- Ni4Rh3Ir (space group C2/m): r2SCAN nearest neighbours (Ni–Ir) 2.59 Å, nearest neighbours (Ni–Rh) 2.59 Å
- YPaS3 (space group Pnma): HSE06 theoretical band gap 0.0 eV
- Cu2NiSnS4 (space group C2): r2SCAN net magnetic moment 0.0 μB/atom
- Li2AcPO (space group Cmcm): HSE06 theoretical band gap 0.9 eV